* Ta<sub>8</sub>N<sub>5</sub> (P4/mmm, tetragonal): PBE density of states within about 0.4 eV of the Fermi energy 0.517 states/eV per atom
* VNbO<sub>4</sub> (Pmma, orthorhombic): PBEsol density of states within about 0.4 eV of the Fermi energy 0.337 states/eV per atom, electron spin polarization in an energy window around E<sub>F</sub> 65.50 %, largest on-site spin moment 1.149 Bohr magnetons